Formula, Space group, System, Method, Remark, Smallest-magnitude principal value of the ⁶⁹Ga hyperfine tensor [MHz], ⁶⁹Ga A-tensor eigenvalue of intermediate magnitude [MHz], ⁶⁹Ga principal hyperfine coupling constant (largest in magnitude) [MHz]
InGaZnO4, P2/m, "F-F pair (F(i)–F(O)), Ga and Zn ordered in rows, charge +2, spin 1, on the O site with 2 Ga and 2 Zn at a mean 1.99 Å, about C1 symmetry, nucleus: Ga with 5 O at 1.87 to 2.07 Å, 1.94 Å from the atom with the most spin", HSE, the defect's images may have set the spin's place; the isotropic part lacks core polarization, -35.1, -36.0, -36.6
wurtzite GaN, P63mc, "vacancy-P pair (V(N)–P(N)), charge 0, spin 1/2, about Cs symmetry, nucleus: Ga with 3 N at 1.94 to 1.99 Å, with the most spin, mean of 2 alike", HSE, the isotropic part lacks core polarization, 705, 708, 816
zinc-blende GaAs, -, "As vacancy, charge +2, spin 1/2, about C3v symmetry, nucleus: Ga with 4 As at 2.45 to 2.46 Å, 7.83 Å from the atom with the most spin, mean of 6 alike", HSE, "this charge is never the stable one; rough, as it's sensitive to the k-mesh; the isotropic part lacks core polarization", 12.0, 12.4, 13.4
3C-GaP, -, "phosphorus–gallium divacancy (V(P)–V(Ga)), charge +1, spin 1/2, about Cs symmetry, nucleus: Ga with 4 P at 2.34 to 2.38 Å, 2.35 Å from the atom with the most spin, mean of 2 alike", HSE, the isotropic part lacks core polarization, -35.6, -48.0, -51.2
beta-Ga2O3, -, "Mg-on-Ga substitution, charge +1, spin 1, on the Ga site with 6 O at a mean 2.00 Å, about C1 symmetry, nucleus: Ga with 4 O at 1.81 to 1.92 Å, 1.92 Å from the atom with the most spin", HSE, the isotropic part lacks core polarization, -37.1, -39.4, -41.0
alpha-quartz SiO2, P3221, "Ga on Si's site next to interstitial H, charge +1, spin 1/2, about C1 symmetry, nucleus: Ga with 4 O at 1.74 to 1.92 Å, part of the defect, 1.91 Å from the atom with the most spin", HSE, "HSE06, which gave the structure, may spread the hole too far; the isotropic part lacks core polarization", -83.1, -86.7, -88.7